Computed values

We ran r2SCAN+rVV10 on Y₄CTe₃ (Cmmm, orthorhombic) and found that its R at λ = 450 nm is 26 %, its R at λ = 550 nm is 28 %, its R at λ = 633 nm is 33 % and its R at λ = 650 nm is 33 %.

We ran r2SCAN+rVV10 on Ti₂PTe₂ (R3̄m, rhombohedral) and found that its N(EF) with SOC is 0.40 per eV per atom.